compound  symmetry  functional  result
monoclinic Sr$_{2}$Ag$_{2}$RuO$_{6}$  C2/m, #12  r²SCAN  electric field gradient (EFG) V$_{zz}$ at silver nuclei -20.1 ×10²¹ V/m²; asymmetry parameter of the electric field gradient at Ag 0.09; electric field gradient (EFG) V$_{zz}$ at strontium nuclei 6.60 ×10²¹ V/m²; asymmetry parameter of the electric field gradient at Sr 0.13; absolute value of the nuclear quadrupole coupling constant of strontium 48.7 MHz; highest-frequency Sr NQR line 8.10 MHz
YPd2Cu2Ag  Imm2  r²SCAN  electric field gradient (EFG) V$_{zz}$ at copper nuclei -5.71 ×10²¹ V/m²; asymmetry parameter of the electric field gradient at Cu 0.35; absolute value of the nuclear quadrupole coupling constant of copper 30.4 MHz; highest-frequency Cu NQR line 15.5 MHz; electric field gradient (EFG) V$_{zz}$ at silver nuclei -2.73 ×10²¹ V/m²; asymmetry parameter of the electric field gradient at Ag 0.61